BaCu2V2O8 [P-1] | r2SCAN shifted to the HSE06 gap | refractive index in the long-wavelength limit 2.05 | electronic dielectric constant 4.21 | n at 589 nm 2.11 | long-wavelength birefringence 0.106 | optical anisotropy Δn (589 nm) 0.113 | Abbe number (νd) 23
Cu4Au3Ga [Immm] | DFT (r2SCAN) | mean Bader charge on copper atoms 0.23 e | mean Bader charge on gold atoms -0.54 e | mean Bader charge on gallium atoms 0.67 e